First-principles data

Al4TeSe3At4 (space group P1, No. 1) was studied in TASK (remark: doubtful), where its mean electron mass equals 0.46 m_e.
Cd2HgMg2S5 (space group R3m, No. 160) was studied in HISS, where its mean electron mass equals 0.21 m_e.
HfSn2GeO8 (space group Cmmm, No. 65) was studied in r²SCAN, where its mean electron mass equals 0.29 m_e.
Within r²SCAN, MgBe3H4F4 (space group C2, No. 5) is found to have a mean electron mass of 0.84 m_e.
Na2PbS2 (space group P-3m1, No. 164) was studied in mTASK, where its mean electron mass equals 0.45 m_e.
Rb3Na2I5 (space group Immm, No. 71) was studied in r²SCAN, where its mean electron mass equals 0.31 m_e.
Within LDA, K2TeBr4I2 (space group C2/m, No. 12) is found to have a mean electron mass of 0.58 m_e.
Ga2B2As3Sb (space group R3m, No. 160) was studied in HSE06, where its mean electron mass equals 0.16 m_e.
Within HLE16, In2Ga2S3Se (space group R3m, No. 160) is found to have a mean electron mass of 0.27 m_e.
Within vdW-DF-cx+U, MgZnPb2Br8 (space group C2/m, No. 12) is found to have a mean electron mass of 0.56 m_e.
Cs2H4AsP (space group Imm2) was studied in r2SCAN-L, where its mean electron mass equals 0.98 m_e.
Si2SSe3 (space group C2, No. 5) was studied in r2SCAN+D3(BJ)-ATM, where its mean electron mass equals 0.48 m_e.
Al2Hf2O7 (space group C2/m, No. 12) was studied in PBEsol, where its mean electron mass equals 0.51 m_e.
SrPtO3 (space group Cmcm, No. 63) was studied in N12, where its mean electron mass equals 1.37 m_e.
Within PBEsol, Ag2AlBTe3Se (space group P1, No. 1) is found to have a mean electron mass of 0.12 m_e.
Within HSE06, MgCdZn2O4 (space group Cmmm, No. 65) is found to have a mean electron mass of 0.23 m_e.
Within r2SCAN+D3(BJ), yttrium orthoniobate (YNbO4) (space group Cmmm, No. 65) is found to have a mean electron mass of 0.89 m_e.
Al2Ga2SbAs3 (space group Pmm2, No. 25) was studied in optB88-vdW, where its mean electron mass equals 0.03 m_e.
HfZr2O6 (space group Cm, No. 8) was studied in LDA, where its mean electron mass equals 1.13 m_e.
TlMgInI2Br4 (space group C2, No. 5) was studied in r²SCAN, where its mean electron mass equals 0.86 m_e.
Lu2TaNbO8 (space group I-4, No. 82) was studied in HLE17, where its mean electron mass equals 4.30 m_e.
Within PBEsol, TlInTi2O7 (space group C2, No. 5) is found to have a mean electron mass of 0.91 m_e.
Within N12, Na2Mg2AsSb (space group P4mm, No. 99) is found to have a mean electron mass of 0.13 m_e.
PSCl (space group P3m1) was studied in HSE06+D3(BJ), where its mean electron mass equals 0.70 m_e.
InAlB2N4 (space group Pm) was studied in mTASK, where its mean electron mass equals 0.34 m_e.
Within MGGAC, Li2HfI6 (space group P-31m, No. 162) (remark: doubtful) is found to have a mean electron mass of 2.04 m_e.
CuAuC8N6 (space group Cm, No. 8) was studied in PBEsol+D3 (remark: doubtful), where its mean electron mass equals 5.10 m_e.
Within LDA (VWN), Sr2ScSbO6 (space group I4/m) is found to have a mean electron mass of 0.60 m_e.
Pt2P3N (space group P21, No. 4) was studied in HISS, where its mean electron mass equals 0.49 m_e.
Ca2H2BrI (space group P4mm, No. 99) was studied in HSEsol, where its mean electron mass equals 0.54 m_e.
Within SCAN+rVV10, RbKO2 (space group C2/c, No. 15) is found to have a mean electron mass of 0.97 m_e.
Cs2CdCl2Br2 (space group I4/mmm) was studied in SOGGA, where its mean electron mass equals 0.45 m_e.